Simulation summary

formula  space group  case  theory  net p spin on the atom (in its PAW sphere) [electrons]
InGaZnO$_4$ (indium gallium zinc oxide)  P2/m, No. 10  complex of an In vacancy defect and a substitutional N impurity at the O site ($\mathrm{Vac_{In}}$–$\mathrm{N_{O}}$), Ga and Zn ordered in rows, charge 0, spin 1, on the In site with 6 O at a mean 2.19 Å and the O site with 1 Ga and 3 In at a mean 2.15 Å, about C1 symmetry, nucleus: N with 1 O at 1.23 Å, 1 Zn at 2.13 Å and 2 In at 2.36 to 2.45 Å, part of the defect and with the most spin  HSE06  0.542